{"compound": "AsCuS4Sn", "space_group": "Imma", "system": "neutral Sn-on-As antisite defect (SnAs), 28-atom supercell", "method": "DFT-LDA", "calculated energy of the lowest unoccupied state relative to the highest occupied state [eV]": 0.000}
{"compound": "C40 tungsten silicide", "system": "Na at the W position (NaW), on 1 of 9 sublattice sites", "method": "HSE06 hybrid DFT", "calculated energy of the lowest unoccupied state relative to the highest occupied state [eV]": 0.000}
{"compound": "Br2CuFeI2", "space_group": "C2", "system": "neutral vacant I site (VI), 30-atom supercell", "method": "DFT (PBEsol)", "remark": "not the ground state", "calculated energy of the lowest unoccupied state relative to the highest occupied state [eV]": 0.000}
{"compound": "In2SSeTe", "system": "neutral Se-on-Te antisite defect (SeTe) in a sheet, 35-atom supercell", "method": "HSE06 hybrid DFT", "calculated energy of the lowest unoccupied state relative to the highest occupied state [eV]": 0.131}
{"compound": "B4GaP5", "space_group": "Imm2", "method": "DFT (PBEsol)", "calculated energy of the lowest unoccupied state relative to the highest occupied state [eV]": 0.152}
{"compound": "Bi2LiO6Ru", "space_group": "R3", "system": "neutral vacant Bi site (VBi) (site 1 of 2), 30-atom supercell", "method": "N12-SX", "remark": "not the ground state", "calculated energy of the lowest unoccupied state relative to the highest occupied state [eV]": 0.000, "net spin magnetic moment per cell [Bohr magnetons]": 5.999, "maximum local spin moment [Bohr magnetons]": 1.764}
{"compound": "S2TeZn3", "space_group": "P63mc", "method": "WC", "calculated energy of the lowest unoccupied state relative to the highest occupied state [eV]": 0.168}
{"compound": "stannite-type CCdTS", "system": "Tl at the Cd position (TlCd), on 1 of 4 sublattice sites", "method": "HSE06 hybrid DFT", "calculated energy of the lowest unoccupied state relative to the highest occupied state [eV]": 0.000}